Task: estimate the PBE result for CCaO$_{2}$Sc$_{2}$ (I4/mmm, tetragonal).
Answer: E$_{form}$ -2.00 eV per atom

Task: estimate the PBEsol result for Cl substituting for O (site 1 of 8) in ZrTi3O8 (Cm) (1 in 24) (remark: doubtful).
Answer: cell spin magnetic moment 0.329 μB and largest local magnetic moment (spin contribution) 0.064 μB

Task: estimate the PBE+D3(BJ) result for neutral interstitial Ag in AgP$_{2}$ (P2$_{1}$/c, monoclinic) (in the phosphorus-rich limit, using a cell of 24 atoms) (remark: doubtful: it includes the strain energy of another functional's geometry).
Answer: ΔE$_{f}$ 1.86 eV

Task: estimate the PBEsol result for the (110) surface of NiCu3 (Pmmm) (8.3 Å film).
Answer: WF 4.89 eV

Q: What does revPBE+D3(BJ) give for a (11$\bar{2}$0)-oriented ordered AlP$_{0.5}$As$_{0.5}$ surface (R3m, rhombohedral) (6.0 Å thick)?
A: The CBM depth below vacuum is 4.96 eV.

Task: estimate the PW91 result for a (010)-oriented GeSi$_{5}$W$_{3}$ surface (Fmm2, orthorhombic) (20.7 Å thick).
Answer: WF 4.38 eV

Task: estimate the PBEsol result for CoNbO$_{6}$Ta (Cm, monoclinic) (remark: doubtful: the cell and its end members may not have kept one structure).
Answer: formation energy referenced to the C2/m phases of CoTa$_{2}$O$_{6}$ and CoNb$_{2}$O$_{6}$ -0.773 meV atom⁻¹

Q: What does r²SCAN give for Cu substituting for Mg in Mg4Ag3Au (Im-3m) (1 in 16) (remark: doubtful)?
A: The substitution energy E$_{sub}$ is 0.90 eV.

Q: What does rev-vdW-DF2 give for Bi incorporated on the Te sublattice (next to 3 Ti) in a sheet of PtSe$_{2}$Te$_{2}$Ti (1 out of 8) (remark: doubtful: it includes the strain energy of another functional's geometry)?
A: The substitution energy E$_{sub}$ is 0.90 eV.

Q: What does PBEsol give for BiFeO$_{3}$ (R3c, rhombohedral) (remark: not the ground state)?
A: The calculated E$_{gap}$ is 0.00 eV.

Task: estimate the r²SCAN result for a (11$\bar{2}$0)-oriented C$_{2}$HfTa surface (R$\bar{3}$m, rhombohedral) (4.8 Å thick).
Answer: WF 3.86 eV

Q: What does vdW-DF give for Cu incorporated on the Fe sublattice in FeLiP (P4/nmm, tetragonal) (1 out of 8)?
A: The DOS near E$_{F}$ (about ±0.4 eV) is 0.404 states/eV per atom.